Calculated properties

When Ba2In2O5 (#123) is calculated with MS2 (remark: doubtful: it includes the strain energy of another functional's geometry), the ΔHf is -2.07 eV/atom.
We ran DFT-LDA on Ga2GeZr (#139) and found that its ΔHf is -0.48 eV/atom.
When CCa2Fe2Ge2 (#12) is calculated with PET-OMat-S (machine-learned potential), the ΔHf is -0.38 eV/atom.
We ran r²SCAN+SOC on ordered AgIn0.5Ga0.5Se2 (#121) and found that its ΔHf is -0.52 eV/atom.
When Br5ClCs2Ir (#107) is calculated with HSE, the ΔHf is -1.21 eV/atom.
We ran HSE on AlCd2CuS4 (#82) and found that its ΔHf is -0.88 eV/atom.
When ordered Hf0.5Zr0.5Au (#47) is calculated with PET-OMAD-S (machine-learned potential), the ΔHf is -0.53 eV/atom.
We ran DFT-LDA on C4HfNbTi2 (#99) and found that its ΔHf is -0.87 eV/atom.
We ran r²SCAN+D3(BJ) on CsTiO6Br (P312) and found that its ΔHf is -1.23 eV/atom.
When ordered Sn0.25Ge0.5Si0.25Te2 (#81) is calculated with r²SCAN (remark: doubtful: it relaxed to a cell whose proportions differ from the given one's by over 8%), the ΔHf is -0.08 eV/atom.
We ran GGA-PBEsol on OPRhY (#129) and found that its ΔHf is -2.13 eV/atom.
We ran optB86b-vdW on In2SSe2 (#166) and found that its ΔHf is -0.53 eV/atom.
We ran PET-OMat-S (machine-learned potential) on BeS4SeZn4 (#44) and found that its ΔHf is -0.81 eV/atom.
We ran r²SCAN on AgAuCuSbSe4 (#82) and found that its ΔHf is -0.10 eV/atom.
When Al2OY6 (#225) is calculated with HSE (remark: doubtful: it includes the strain energy of another functional's geometry), the ΔHf is -0.87 eV/atom.
When Cu2InLaO4 (#164) is calculated with r²SCAN+rVV10 (remark: doubtful: it includes the strain energy of another functional's geometry), the ΔHf is -1.87 eV/atom.
We ran PET-MAD-S 1.6 (machine-learned potential) on InAl3P2As2 (Cmm2) and found that its ΔHf is -0.58 eV/atom.
We ran DFT-LDA on Ga2Al3Bi5 (I-4m2) and found that its ΔHf is 0.07 eV/atom.
When Al2BRh6 (#225) is calculated with TM (remark: doubtful: it includes the strain energy of another functional's geometry), the ΔHf is -0.50 eV/atom.
When La2RuLi3 (R-3m) is calculated with GGA-PBEsol, the ΔHf is 0.03 eV/atom.
When ordered In0.5Al0.5S0.5Te0.5 (#6) is calculated with GGA-PBEsol, the ΔHf is -0.42 eV/atom.
We ran WC on C2N2Nb3Zr (#47) (remark: doubtful: it includes the strain energy of another functional's geometry) and found that its ΔHf is -1.21 eV/atom.
We ran SCAN+rVV10 on Cs4KH5 (R-3m) and found that its ΔHf is -0.28 eV/atom.
We ran HSE on FeLaMnSi2 (#119) (remark: doubtful) and found that its ΔHf is -0.54 eV/atom.